Calculated properties

2H-TaS2 (P63/mmc)
functional: HSE06+D3(BJ)
density of electronic states g(E) within roughly 0.4 eV on either side of the Fermi level: 0.530 states/eV per atom

Pd5AuAl6 (P2/m)
functional: r²SCAN+SOC
density of electronic states g(E) within roughly 0.4 eV on either side of the Fermi level: 0.276 states/eV per atom

NiGa4Al (I4/mcm)
functional: TM
remark: doubtful
density of electronic states g(E) within roughly 0.4 eV on either side of the Fermi level: 0.224 states/eV per atom

rhombohedral La6RhCo (R-3), Ru atom occupying a Rh lattice site, 1 in 4
functional: BLYP
density of electronic states g(E) within roughly 0.4 eV on either side of the Fermi level: 1.239 states/eV per atom